Calculated properties

compound	symmetry	case	method	nearest-neighbour distance dNN of Zn (neighbour: O), charge 0 [Å]	Zn off-site displacement, q = 0 [Å]	nearest-neighbour distance dNN of Zn (neighbour: O), charge -2 [Å]	Zn off-site displacement, q = -2 [Å]
HfZrO4	P21	Zn on Zr's site, an ordered alloy	HSE06	1.94	0.33	2.00	0.21